Calculated properties

Within rVV10, Sn2BiSbTe5 (space group R3m, rhombohedral) is found to have a cell volume per atom of 35 Å³ per atom.

MgZn2SeTeS (space group Cm, monoclinic) was studied in PBEsol, where its cell volume per atom equals 24 Å³ per atom.